Calculations on interstitial Ta in cubic Y2O3 in Ia-3 with DD-RSH-CAM (remark: a lower state may be missing; spin-orbit coupling matters here, and is left out; less sure for a partly filled d or f shell; the host's gap may be too wide; this method missed its lab check) yield an ε(3+/2+) − Ev of 4.28 eV, an Ec − ε(3+/2+) of 2.81 eV, an ε(2+/+) − Ev of 5.50 eV, an Ec − ε(2+/+) of 1.58 eV, an ε(+/0) − Ev of 5.84 eV and a donor ionization energy (+/0) of 1.24 eV. With DFT-r2SCAN, we obtain for cubic iridium in Fm-3m (in tension along [100], other stresses relaxed) (remark: this method missed its lab check; in r2SCAN an instability sets in before the peak) an ideal tensile strength (first maximum of the true stress) of 51.5 GPa and a normalised ideal strength σid/E of 0.105. Calculations on the reaction Mo(cht)(CO)3 → Mo(cht)(CO)2* + CO (Mo(cht)(CO)3 = tricarbonyl(cycloheptatriene)molybdenum) at a full inhibitor layer of acetylacetone (enol) (bound by Hacac + NH2* → C5H7O2* + NH3; 3.4 per nm²) on amorphous Si3N4 with 4.3 NH2 and 4.3 NH per nm² (1.16 nm² cell, gas at 10 Pa) with transition-state theory on ωB97M-V//r2SCAN+rVV10 (remark: not checked against measurements; from a constrained structure, not a true saddle; its edge-sharing tetrahedra may be unusually reactive; one patch of a glass that a learned potential made; the final products' energy is unknown; the slab has a lower form; with estimated vibrations) yield a log10(net TOF / s⁻¹) at 150 °C, without competing reactions of -68.3, a log10(net TOF / s⁻¹) at 250 °C, without competing reactions of -55.6 and a log10(net TOF / s⁻¹) at 350 °C, without competing reactions of -46.9. Calculations on the etch step (*GeH)(*Si)2SiH + H2O(g) → (*GeH)(*Si)SiH(OH) + *SiH (H2O breaking the Si-Si back bond) on hydrogen-passivated Si0.5Ge0.5(100)-2×1 surface with a single H bonded to every dimer atom (at the Si that starts bonded to H at 1.49, Si at 2.35, Si at 2.36 and Ge at 2.46 Å, whose 2.36 Å bond breaks, 1.22 nm² cell) with RPBE//r2SCAN+rVV10 (remark: r2SCAN+rVV10 missed its lab check on barriers; one random arrangement of the alloy) yield a forward barrier from the adsorbed state of 1.57 eV, an E(TS) − E(separated reactants) of 1.68 eV, a reverse activation barrier of 1.41 eV and a largest energy rise from any state to a later one on the reaction profile (overall barrier) of 1.68 eV. With HSE06 ΔSCF on r2SCAN geometries, we obtain for the V_Ti defect in anatase titanium dioxide in I4_1/amd (charge -4, atom: O with 2 Ti at 1.79 to 1.80 Å, 2.3 Å from the defect) (remark: such values missed their lab check) an O 1s core-level shift relative to the perfect crystal of -0.97 eV. Calculations on a Cl atom (bonded to Si; accepting 2 H bonds from O; one of 2 alike) of intact adsorbed SiCl4 on hydroxylated MgO(111), with 13.1 bridging OH per nm² (coverage 1.09 per nm²) with PBEsol ΔSCF on r2SCAN+rVV10 geometries (remark: not checked against measurements; a bond of the surface opens) yield a chemical shift ΔEb of the chlorine 2p3/2 binding energy relative to chlorine bonded to silicon in SiCl4 vapour of -5.17 eV. Calculations on the (Sn_Si–Si_i) defect complex in silicon (charge +1, spin 1/2, about Cs symmetry, nucleus: Sn with 5 Si at 2.52 to 2.68 Å, part of the defect, 2.68 Å from the atom with the most spin) with DFT-HSE06 (remark: this charge is never the stable one) yield a Voronoi atomic spin population ρ of 0.015 electrons, a spin-up minus spin-down p occupation in the atom's PAW sphere of -0.005 electrons, a Nd↑ − Nd↓ in the atom's PAW sphere of 0.008 electrons and a f-projected spin magnetization within the atom's PAW sphere of 0.001 electrons. Calculations on Al–Sb bond cleavage in Al(OH)2(H2O)-SbH2 (a cluster model of AlSb) by HBr in aqueous solution (3 further explicit waters, etchant at 1 mol/L, its parts already together, a path on which the metal first binds the new group) with ωB97M-V/C-PCM//B3LYP-D4 (remark: this method missed its lab check; includes the metal's uptake of water; the metal may hold too few waters) yield a relative Gibbs energy of the pre-reactive complex (25 °C, separated reactants as zero) of -22.7 kJ mol⁻¹, a free energy of the Al–Br bond-forming transition state TS1 relative to the isolated reactants at 25 °C of -21.9 kJ mol⁻¹, a relative free energy ΔG of IM1 at 25 °C (bond still intact, new ligand other than water at the metal centre, separated reactants taken as zero) of -19.5 kJ mol⁻¹, a G(TS2) − G(separated reactants) for the Al–Sb bond-breaking step at 25 °C of 17.6 kJ mol⁻¹, a Gibbs energy of the second intermediate relative to the separated reactants (with the bond broken and a new group other than water on the metal, 25 °C) of -10.7 kJ/mol and a Gibbs free energy of TS3 (H transfer) relative to the separated reactants at 25 °C of -11.2 kJ mol⁻¹.